Calculated properties

crystal; space group; case; functional; result; experiment
MnTe; R-3m; -; DFT (PBEsol); "density 6.679 g/cc; mean nearest-neighbour distance 2.831 Å; lattice constant a 3.986 Å; cell length c 9.892 Å; average distance from the Te site to its 6 nearest neighbors 2.831 Å"; MnTe (hexagonal, P63/mmc): density 6 g/cm³ (298 K)
MoTa2VO8; Cm; +0.5% biaxial strain in the (001) plane; DFT (PBE); "density of electronic states g(E) within roughly 0.4 eV on either side of the Fermi level 0.306 states/eV per atom; spin polarisation near the Fermi level -5.44 %; maximum site-projected spin moment 1.522 μ_B; strain energy E_s 0.584 meV/atom; mean in-plane stress (negative in compression) 1.102 GPa"; -
cubic SrF2; -; +1.5% isotropic strain within the (001) plane; DFT (PBE); effective mass of electrons 0.52 m₀; -
rhombohedral YSc2In2N5; R3m; +2.4% isotropic strain within the (0001) plane; DFT-LDA; computed lowest direct bandgap 1.190 eV; -